r2SCAN run on YbRu in Pm-3m finished: largest spin moment within a sphere = 0.64 μB
r2SCAN run on VRuIrAl in F-43m finished: volume = 13.5 Å³ per atom
r2SCAN run on ScPt8 in I4/mmm finished: reflectance (450 nm) = 57 %, reflectance (550 nm) = 62 %, reflectance (633 nm) = 67 %, reflectance (650 nm) = 67 %
r2SCAN run on LaNiZn in P-62m finished: field gradient Vzz (La) = 7.98 ×10²¹ V/m², field gradient's asymmetry (La) = 0.40, quadrupole coupling size (La) = 39.8 MHz, highest NQR line (La) = 8.38 MHz, field gradient Vzz (Zn) = 2.39 ×10²¹ V/m², field gradient's asymmetry (Zn) = 0.39
r2SCAN run on Sc6MgRu5 in Immm finished: volume = 17.0 Å³ per atom
r2SCAN+U run on BaSr2CrF8 in P-1 finished: magnetisation = 0.24 T
r2SCAN run on ScMgPt6 in P4/mmm finished: theoretical band gap = 0.00 eV
r2SCAN run on Sc4MgC2Sb in P-6m2 finished: mean Bader charge (Sc) = 1.57 e, mean Bader charge (Mg) = -0.69 e, mean Bader charge (C) = -2.29 e, mean Bader charge (Sb) = -1.01 e
r2SCAN+rVV10 run on CsInSnBr6 in P312 finished: hole mass (in the ab plane) = 21 m_e, hole mass (along c) = 24 m_e
r2SCAN+U+rVV10 run on pyrochroite manganese dihydroxide finished: electron density of states mass = 0.42 m_e, effective density of conduction states at 300 K = 6.8e+18 per cm³, distance to the next conduction band of its spin = 2.18 eV, hole mass = 14 m_e, hole density of states mass = 23 m_e, effective density of valence states at 300 K = 2.9e+21 per cm³
r2SCAN run on BaYCu10 in Pmmm finished: permittivity at 633 nm (ε1) = -7.1, permittivity at 633 nm (ε2) = 9.6
r2SCAN run on SrPdSn in P-62m finished: field gradient Vzz (Sr) = 3.48 ×10²¹ V/m², field gradient's asymmetry (Sr) = 0.81, quadrupole coupling size (Sr) = 25.6 MHz, highest NQR line (Sr) = 4.04 MHz, field gradient Vzz (Sn) = 9.92 ×10²¹ V/m², field gradient's asymmetry (Sn) = 0.46